Calculated properties

crystal & symmetry & system & functional & result \\
\hline
TaS$_{3}$ & C2/m & neutral S-site vacancy (V$_{S}$), under S-rich conditions, 4i site with fractional coordinates 0.45, 0, 0.59 & r²SCAN+rVV10 & defect formation energy 0.84 eV \\
Pt$_{0.952}$Ti$_{0.048}$Se$_{2}$ & P$\bar{3}$m1 & randomly substituted solid solution & r²SCAN+rVV10 & ⟨d$_{NN}$(Pt–Se)⟩ 2.51 angstrom; ⟨d$_{NN}$(Ti–Se)⟩ 2.58 angstrom \\